First-principles data

Bi₅Au₃Sb (P31m) was studied in r2SCAN+D4, where its shear modulus equals 14 GPa and its E-modulus equals 39 GPa.
Within r2SCAN, against HSE06's band edges, a substitutional Be impurity at the In site (Be_In) in ordered In₀.₅Al₀.₅N (Pna2₁) is found to have an acceptor charge transition level referenced to the VBM of 1.12 eV and a deepest defect level measured from the nearest band edge of 1.12 eV.
Within DFT (r2SCAN), Er2PdSi3 (P6/mmm) is found to have a cell volume per atom of 18.9 Å³ per atom.
Within DFT (r2SCAN), MgCaGe(101) surface (Pnma) is found to have a surface formation energy of 0.88 J m-2.
Within r2SCAN+rVV10, CaB₂N₂H₁₀ (C2) is found to have a shear modulus of 9 GPa and an E-modulus of 24 GPa.
Cu₈Si (Cmcm) was studied in r2SCAN+rVV10, where its area-weighted mean surface energy from the Wulff construction equals 1.798 J m-2, its Wulff shape flatness equals 1.02, its elongation of the equilibrium crystal shape equals 1.06, its sphericity (Wulff construction) equals 0.94 and its formation energy ΔEf for a 5 nm crystallite equals 0.122 eV atom⁻¹.
Within DFT (r2SCAN), Sc2TeSe (R-3m) is found to have a shear modulus of 37 GPa and an E-modulus of 95 GPa.
Within r2SCAN+rVV10, Sc2SnSb (Cmcm) is found to have a shear modulus of 38 GPa and an E-modulus of 97 GPa.
Within DFT (r2SCAN), La2PdCu3 (Fmmm) is found to have a magnetization M of 0.00 μB/atom.
Within DFT (r2SCAN), Hg₃Pd₁₃ (Amm2) is found to have a cell volume per atom of 15.8 Å³ per atom.
ordered Sr₀.₂₅Ca₀.₇₅O (Pm-3m) was studied in r2SCAN+rVV10, where its crystal density equals 3.87 g/cc, its E_compound − E_competing phases equals 45 meV/atom and its E_coh equals 5.67 eV atom⁻¹.
Sn₂GaLa₅(001) surface (I4/mcm) was studied in DFT (r2SCAN), where its work function equals 3.00 eV.